First-principles data

Formula; Space group; Theory; Magnetic moment [μ_B/atom]
N2RhTh2; #139; r²SCAN; 0.00